Computed values

[one-shot HSE06 on r2SCAN+rVV10 orbitals and geometries] a free-standing (100) film of 3 cation layers cut from polar orthorhombic (Pca21) Hf0.5Zr0.5O2, polar axis c, Hf and Zr in alternate planes, bare, faces named by its polarization as cut (remark: not checked against measurements; the film left that phase as it relaxed, and what it became depends on the search): surface excess energy per unit area relative to the parent crystal, averaged over both sides = 1.336 J/m^2, energy above the bulk monoclinic (P21/c) polymorph = 774.8 meV per cation
[one-shot HSE06 on r2SCAN+rVV10 orbitals and geometries] free-standing (001) slab of polar orthorhombic (Pca21) ZrO₂ with 6 cation layers, polar axis c, with 2 × (OH⁻ added on the positive face and H⁺ added on the negative face) per 27 Å² cell, faces named by its polarization as cut (remark: not checked against measurements; the film left that phase as it relaxed, and what it became depends on the search): surface excess energy per unit area relative to the parent crystal and gaseous H₂O at 0 K, averaged over both sides = 0.218 J/m^2, ΔE vs. bulk m-phase (P21/c) and free H₂O at 0 K = 122.8 meV per cation
[PBEsol on r2SCAN+rVV10 geometries] free-standing (101) slab of polar orthorhombic (Pca21) HfO₂ with 8 cation layers, polar axis along c, 1 O per surface replaced by 2 F each, per 36 Å² cell (remark: not checked against measurements; includes the effect of the field from its faces' net charge; it may have no barrier to the lower form; only metastable): slab excess energy over the bulk crystal and isolated HF and H₂O at 0 K, divided by the combined area of both faces = 0.598 J/m^2, energy measured from bulk monoclinic (P21/c) and reservoirs of free HF and H₂O at 0 K = 229.8 meV per cation, surface reaction energy for HF on the bare film, per O swapped for 2 F with H₂O eliminated (negative if downhill) = -3.116 eV